[r2SCAN meta-GGA] Mg2RhCu3 (#166): reflectance (450 nm) = 66 %, reflectance (550 nm) = 69 %, reflectance (633 nm) = 67 %, reflectance (650 nm) = 66 %